compound & functional & Zr-Cl distance (reacting bond in the first reactant) [Å] & Zr-Cl Mayer bond order (reacting bond in the first reactant) & Hirshfeld charge on the Zr in the first reactant [e] & H-N distance (reacting bond in the second reactant) [Å] & H-N Mayer bond order (reacting bond in the second reactant) \\
\hline
protolytic cleavage of a ligand from ZrCl₄ by (CH₃)₃CNH₂ yielding Zr((CH₃)₃CNH)Cl₃ and HCl in the gas phase & ωB97X-D3(BJ) & 2.31 & 1.12 & 0.63 & 1.02 & 0.99 \\